First-principles data

[r2SCAN meta-GGA] RaF2 (Fm-3m): relative energy of the rutile form = 153 meV per atom
[r2SCAN meta-GGA] IrGe2 (#225): relative energy of the rutile form = 49 meV per atom
[r2SCAN meta-GGA] IrSi2 (#225): relative energy of the rutile form = 266 meV per atom